Calculated properties

PO2 (space group Fdd2, no. 43) / HSE06, of the electrons alone, at long wavelengths / birefringence: 0.090 / index of refraction: 1.568
rubidium dibromoiodide (space group C2/m, no. 12) / r2SCAN, of the electrons alone, at long wavelengths / birefringence: 1.014 / index of refraction: 2.019
ErSCl (space group Pmmn) / r2SCAN, of the electrons alone, at long wavelengths / birefringence: 0.326 / index of refraction: 2.053
potassium platinum telluride K2PtTe2 (space group Immm, no. 71) / r2SCAN, of the electrons alone, at long wavelengths / birefringence: 1.144 / index of refraction: 2.541
sodium aluminum sulfide NaAlS2 (space group Cc, no. 9) / r2SCAN, of the electrons alone, at long wavelengths / birefringence: 0.048 / index of refraction: 1.976
lithium aluminum arsenide Li3AlAs2 (space group Ibam, no. 72) / r2SCAN, of the electrons alone, at long wavelengths / birefringence: 0.328 / index of refraction: 2.760
Pb3Te2Se (space group P-3m1, no. 164) / r2SCAN, of the electrons alone, at long wavelengths / birefringence: 0.048 / index of refraction: 4.641
cubic spinel CuIn5S8 / r2SCAN, of the electrons alone, at long wavelengths / birefringence: 0.000 / index of refraction: 2.728
Bi(TeO3)F (space group P21/c, no. 14) / r2SCAN, of the electrons alone, at long wavelengths / birefringence: 0.115 / index of refraction: 2.154
PbSe6Br2 (space group C2/m, no. 12) / r2SCAN, of the electrons alone, at long wavelengths / birefringence: 0.125 / index of refraction: 2.489
ordered Ga0.5Al0.5P (space group P-4m2, no. 115) / HSE06, of the electrons alone, at long wavelengths / birefringence: 0.001 / index of refraction: 2.840
LaAg(IO3)4 (space group Cc) / r2SCAN, of the electrons alone, at long wavelengths / birefringence: 0.066 / index of refraction: 1.982
Pb3Br4Cl10 (space group C2/m) / r2SCAN, of the electrons alone, at long wavelengths / birefringence: 0.916 / index of refraction: 2.154
sodium gold telluride NaAuTe (space group Cmcm, no. 63) / r2SCAN, of the electrons alone, at long wavelengths / birefringence: 0.530 / index of refraction: 2.588
RbB2F7 (space group C2) / r2SCAN, of the electrons alone, at long wavelengths / birefringence: 0.013 / index of refraction: 1.346
silver copper vanadium telluride AgCu2VTe4 (space group P-42m, no. 111) / r2SCAN, of the electrons alone, at long wavelengths / birefringence: 0.189 / index of refraction: 3.140
LaBr4O2(ClO2) (space group P-1, no. 2) / r2SCAN, of the electrons alone / birefringence: 0.836 / index of refraction: 2.076
sodium lithium titanium oxide Na3LiTi2O6 (space group C2/c, no. 15) / HSE06, of the electrons alone, at long wavelengths / birefringence: 0.292 / index of refraction: 1.930
thallium tetrachloroaurate (space group C2/c, no. 15) / r2SCAN, of the electrons alone, at long wavelengths / birefringence: 0.418 / index of refraction: 2.038
KLaTe2 (space group R-3m) / r2SCAN, of the electrons alone, at long wavelengths / birefringence: 0.347 / index of refraction: 2.379
cesium sodium aluminum fluoride Cs2NaAl3F12 (space group R-3m, no. 166) / r2SCAN, of the electrons alone, at long wavelengths / birefringence: 0.005 / index of refraction: 1.427
SrCaNF (space group R3m, no. 160) / r2SCAN, of the electrons alone / birefringence: 0.184 / index of refraction: 2.044
Zr(SCN)2S (space group C2/m, no. 12) / r2SCAN, of the electrons alone, at long wavelengths / birefringence: 0.331 / index of refraction: 2.177
lanthanum metaborate (space group C2/c, no. 15) / r2SCAN, of the electrons alone, at long wavelengths / birefringence: 0.101 / index of refraction: 1.781 [observed: refractive index = 1.769 (monoclinic, single crystal, at 589 nm, middle principal value)]